Simulation summary

At the r²SCAN level, Mg4PtZn (F-43m) shows a shear modulus of 26.3 GPa, a Young's modulus of 68.1 GPa, a negative ratio of transverse to axial strain of 0.29, a ρ of 5.26 g cm⁻³, a bulk modulus under hydrostatic loading of 55.2 GPa and an A^U of 0.70.
In experiments on Eu2Ti2O7 (Fd-3m), the density is 6510 kg/m³, or 6.51 g/cm³. At the r²SCAN level, pyrochlore Eu2Ti2O7 shows a shear modulus of 103 GPa, a Young's modulus of 261 GPa, a negative ratio of transverse to axial strain of 0.27, a ρ of 6.40 g cm⁻³, a bulk modulus under hydrostatic loading of 191 GPa and an A^U of 0.00.